bixbyite In2O3 (space group Ia-3), C on O's site next to a vacancy of O, charge +1, spin 1/2, about C1 symmetry, nucleus: In with 4 O at 2.06 to 2.30 Å and 1 C at 2.12 Å, 2.12 Å from the atom with the most spin; DD-PBE0 on HSE06 geometries (remark: this charge is never the stable one; the isotropic part lacks core polarization); ¹¹⁵In isotropic hyperfine constant -280 MHz; b(¹¹⁵In) (A∥ = a + 2b) 4.34 MHz
indium gallium zinc oxide (InGaZnO4) (space group #10), Ir_Ga, Ga and Zn ordered in rows, charge +3, spin 1/2, about Cs symmetry, nucleus: In with 6 O at 2.12 to 2.31 Å, 3.71 Å from the atom with the most spin, mean of 2 alike; DD-PBE0 on HSE06 geometries (remark: the isotropic part lacks core polarization); ¹¹⁵In isotropic hyperfine constant -40.7 MHz; b(¹¹⁵In) (A∥ = a + 2b) 2.37 MHz
cubic indium(III) phosphide (space group #216), V_In, charge -2, spin 1/2, about C3v symmetry, nucleus: In with 4 P at 2.51 to 2.59 Å, 4.9 Å from the atom with the most spin, mean of 6 alike; DD-PBE0 on HSE06 geometries (remark: the isotropic part lacks core polarization); ¹¹⁵In isotropic hyperfine constant -8.05 MHz; b(¹¹⁵In) (A∥ = a + 2b) 0.18 MHz